1. CdHg2Zn2Se5 (R3m): r²SCAN+rVV10 heat of formation -0.53 eV/atom
2. BaCuSnSb(100) slab (Cmcm), 11.8 Å film: r²SCAN electron work function 3.33 eV
3. BaAs3 (P21/c), (110) surface, 9.9 Å film: r²SCAN theoretical energy band gap 0.00 eV
4. As2Se3 (C2/m): HSE theoretical largest energy gap near the Fermi level 1.069 eV, theoretical HOMO-LUMO gap 1.069 eV; vs observed: As2Se3 (amorphous): optical gap = 1.76 eV (Tauc plot)
5. AgAlTe2 (I-42d), In substituting for Ag, 1 in 8: HSE theoretical largest energy gap near the Fermi level 0.632 eV, theoretical HOMO-LUMO gap 0.335 eV; vs observed: undoped AgAlTe2 (I-42d): band gap = 2.27 eV
6. Sn2Ge7C3 (Cm), neutral vacant Ge site (VGe) (site 2 of 7), 48-atom cell: LDA D(E) averaged from about 0.4 eV below to about 0.4 eV above EF 0.158 states/eV per atom
7. LaTe2S (Cmcm), 2D slab, 1 layer: optB88-vdW (remark: doubtful) cleavage energy 0.50 J/m²
8. ZnGa2SnO6 (P-3m1), neutral Sn-on-Zn antisite, 40-atom cell, from the pure elements: optPBE-vdW (remark: doubtful) formation enthalpy -0.41 eV
9. Ga2Al4As5Sb (R3), substitutional Ge impurity at the Al site (GeAl) (next to 4 As), 1 in 16: r²SCAN+D3(BJ)-ATM (remark: doubtful) total spin moment per cell 0.480 μB, largest single-site spin moment (m_max) 0.062 μB
10. Ta5Sb4 (I4/m), neutral Ta antisite on the Sb site (TaSb), 27-atom cell: r²SCAN mean radial shift ⟨Δr⟩ of the defect's first neighbours (negative if inward) -0.053 Å, largest displacement of a host atom 0.130 Å
11. TiRhCuSn(110) slab (F-43m), 6.6 Å film: r²SCAN electron work function 4.50 eV
12. BaInGe(11-20) slab (P3m1), 4.6 Å film: GGA-PBEsol D(E) averaged from about 0.2 eV below to about 0.2 eV above EF 1.108 states/eV per atom
13. Zr2N2O(110) slab (C2/m), 11.7 Å film: HSE E_vac − E_VBM 5.50 eV
14. Li2BrI (I-42d): SevenNet-l3i5 (machine-learned potential) volume per atom 29.7 Å^3/atom
15. CaFeNiSi2(100) slab (I-4m2), 11.6 Å film: WC electron work function 3.72 eV
16. TlSbO4 (Cmmm), (010) surface, 10.8 Å film: GGA-PBEsol electron affinity χ 7.12 eV
17. ZrSnS2Te2 (P3m1), substitutional Ga impurity at the Sn site (GaSn) (next to 6 S), 1 in 8: LDA (remark: doubtful: it includes the strain energy of another functional's geometry) ΔE_sub -0.05 eV
18. Sr2CuGa (R3m), (11-20) surface, 8.7 Å film: GGA-PBEsol surface energy γ 0.69 J/m²
19. WIr2In (P4/mmm), substitutional Ag impurity at the In site (AgIn), 1 in 8: SOGGA D(E) averaged from about 0.4 eV below to about 0.4 eV above EF 0.480 states/eV per atom
20. Zr6Si2O15F (P1), close pair: GGA-PBEsol E_int of the pair (< 0 for attraction) 0.130 eV
21. TiPt2S2Se4 (P-3m1), neutral Ti vacancy, 36-atom cell, from the pure elements: MACE-MPA-0 (machine-learned potential) (remark: doubtful: it includes the strain energy of another functional's geometry) formation enthalpy 5.38 eV
22. AgTeF6 (P-31c): r²SCAN D(E) averaged from about 0.4 eV below to about 0.4 eV above EF 0.211 states/eV per atom
23. Mg7ZnO8 (Cm): HLE17 theoretical largest energy gap near the Fermi level 4.353 eV, theoretical HOMO-LUMO gap 4.353 eV
24. YRu2Ga2B (P4/mmm), substitutional Ir impurity at the Ru site (IrRu), 1 in 8: HSE ΔE_sub -0.34 eV
25. Sc5Co4Pd (P4/mmm): r²SCAN D(E) averaged from about 0.2 eV below to about 0.2 eV above EF 0.579 states/eV per atom
26. BiPS (P1): HSE06+D3 (remark: doubtful: the cells may differ in a second way, such as a distortion that only some of them made, so their differences needn't come from the stated change) theoretical energy band gap 0.88 eV
27. La3Zn2Sn2(100) slab (Immm), 8.9 Å film: GGA-PBEsol D(E) averaged from about 0.2 eV below to about 0.2 eV above EF 1.234 states/eV per atom
28. K3NaCu2As2 (Pm), substitutional Cd impurity at the Na site (CdNa), 1 in 4: GGA-PBEsol (remark: doubtful) ΔE_sub 1.05 eV
29. Mg2PtPd3 (Cmmm): r²SCAN cell parameter a 4.015 Å, lattice constant b 12.21 Å, c 3.775 Å, mass density 10.10 g/cm3, mean nearest-neighbor separation 2.721 Å, minimum distance between any two atoms 2.683 Å
30. WMo3Se6Te2 (Pmm2), substitutional Sb impurity at the Te site (SbTe), 1 in 4: rev-vdW-DF2 (remark: doubtful: the cell isn't fully relaxed) ΔE_sub 1.20 eV
31. Sc8GeAs5 (I-4), substitutional Sb impurity at the As site (SbAs) (site 1 of 2), 1 in 10: GGA-PBEsol D(E) averaged from about 0.4 eV below to about 0.4 eV above EF 0.843 states/eV per atom
32. rock-salt YN (Fm-3m), substitutional Cd impurity at the Y site (CdY), 1 in 16: GGA-PBEsol (remark: doubtful: the moment doesn't fit the electron count, so bands are partly filled on this k-mesh) total spin moment per cell 0.778 μB, largest single-site spin moment (m_max) 0.067 μB